Computed values

Q: What does r2SCAN meta-GGA give for the (101) ordered Zr2.5Ti0.5Zn2 surface [P4/mmm, No. 123] (ZrZn-terminated, with ZrZn and ZrTi beneath)?
A: The outward displacement of the outermost Zr atoms relative to the slab centre is -0.11 Å and the outward displacement of the outermost Zn atoms relative to the slab centre is -0.01 Å.

Q: What does r2SCAN meta-GGA give for a (100)-oriented surface of europium germanide (Eu2Ge) [Pnma, No. 62] (Eu-terminated, with Eu beneath)?
A: The outward displacement of the outermost Eu atoms relative to the slab centre is -0.30 Å.

Task: estimate the r2SCAN meta-GGA result for the (100) intermetallic SrCaZnIn surface [F-43m, No. 216] (terminated by a half-occupied layer of SrCa, with ZnIn beneath).
Answer: outward displacement of the outermost Sr atoms relative to the slab centre -0.45 Å and outward displacement of the outermost Ca atoms relative to the slab centre -0.07 Å

Task: estimate the r²SCAN+rVV10 result for a (101)-oriented surface of thallium gallium telluride (TlGaTe2) [I4/mcm, No. 140] (Te-terminated, with TlGa beneath).
Answer: outward displacement of the outermost Te atoms relative to the slab centre 0.20 Å

Q: What does r2SCAN meta-GGA give for the (10-14) CdCN2 surface [R-3m, No. 166] (N-terminated, with CdC beneath)?
A: The outward displacement of the outermost N atoms relative to the slab centre is -0.30 Å.

Task: estimate the r2SCAN meta-GGA result for a (0001)-oriented surface of niobium vanadium sulfide (Nb4VS8) [P63/mmc, No. 194] (terminated by a half-occupied layer of V, with 4 S beneath).
Answer: outward displacement of the outermost V atoms relative to the slab centre -0.17 Å

Task: estimate the r²SCAN+rVV10 result for the (010) surface of UTe4Br5 [P-1] (ending in Br over Br, Br and Br).
Answer: outward displacement of the outermost Br atoms relative to the slab centre 0.12 Å

Task: estimate the r2SCAN meta-GGA result for a (110)-oriented surface of lithium oxide (LiO3) [Imm2, No. 44] (O-terminated, with LiO beneath).
Answer: outward displacement of the outermost O atoms relative to the slab centre -0.10 Å

Task: estimate the r2SCAN meta-GGA result for a (010)-oriented surface of barium germanide (BaGe) [Cmcm, No. 63] (Ba-terminated, with Ge beneath).
Answer: outward displacement of the outermost Ba atoms relative to the slab centre -0.01 Å

Q: What does r2SCAN meta-GGA give for the (001) PbBiO5As surface [C2/m, No. 12] (O-terminated, with As beneath)?
A: The outward displacement of the outermost O atoms relative to the slab centre is -0.30 Å.

Q: What does r²SCAN+rVV10 give for a (001)-oriented surface of lanthanum aluminum bromide (La5Al4Br4) [I4/mcm, No. 140] (terminated by a half-occupied layer of Br, with Br beneath)?
A: The outward displacement of the outermost Br atoms relative to the slab centre is -0.25 Å.

Task: estimate the r2SCAN meta-GGA result for the (001) surface of Cu2InAlS4 [I-42m] (ending in half a plane of Cu over 2 S).
Answer: outward displacement of the outermost Cu atoms relative to the slab centre -1.04 Å

Task: estimate the r2SCAN meta-GGA result for the (110) surface of Heusler Ni2MnSb [Fm-3m] (ending in Ni2MnSb over Ni2MnSb).
Answer: outward displacement of the outermost Mn atoms relative to the slab centre 0.04 Å, outward displacement of the outermost Sb atoms relative to the slab centre 0.22 Å and outward displacement of the outermost Ni atoms relative to the slab centre -0.21 Å

Task: estimate the r2SCAN meta-GGA result for the (110) A15 GaMo3 surface (terminated by a half-occupied layer of Ga, with Mo beneath).
Answer: outward displacement of the outermost Ga atoms relative to the slab centre -0.10 Å

Q: What does r2SCAN meta-GGA give for the (100) surface of HfPdGe [P21/m] (ending in Hf over Pd)?
A: The outward displacement of the outermost Hf atoms relative to the slab centre is -0.31 Å.

Q: What does r2SCAN meta-GGA give for the (0001) surface of SrSiTeO6 [P312] (ending in half a plane of Sr over 3 O)?
A: The outward displacement of the outermost Sr atoms relative to the slab centre is -0.43 Å.